According to r2SCAN, HfTi$_2$IrSi$_4$ (Pm, monoclinic) has a shortest center-to-vertex distance in the Hf coordination polyhedron of 2.634 angstrom and a distance from hafnium to the furthest atom in its first coordination sphere of 2.804 angstrom.
At the PBEsol level, HfTi$_3$Si$_4$ (Pm, monoclinic) shows a shortest center-to-vertex distance in the Hf coordination polyhedron of 2.602 angstrom and a distance from hafnium to the furthest atom in its first coordination sphere of 2.829 angstrom.
At the PBEsol level, HfTiO$_4$ (P2$_1$, monoclinic) shows a shortest center-to-vertex distance in the Hf coordination polyhedron of 2.025 angstrom and a distance from hafnium to the furthest atom in its first coordination sphere of 2.192 angstrom.
At the PBE level, HfZrO$_4$ (C2/m, monoclinic) shows a shortest center-to-vertex distance in the Hf coordination polyhedron of 2.204 angstrom and a distance from hafnium to the furthest atom in its first coordination sphere of 2.209 angstrom.
At the PBE level, HfZrTi$_2$Si$_4$ (Pm, monoclinic) shows a shortest center-to-vertex distance in the Hf coordination polyhedron of 2.668 angstrom and a distance from hafnium to the furthest atom in its first coordination sphere of 2.838 angstrom.
At the r2SCAN level, Hf$_6$CN$_3$ (Pm, monoclinic) shows a shortest center-to-vertex distance in the Hf coordination polyhedron of 2.256 angstrom and a distance from hafnium to the furthest atom in its first coordination sphere of 2.289 angstrom.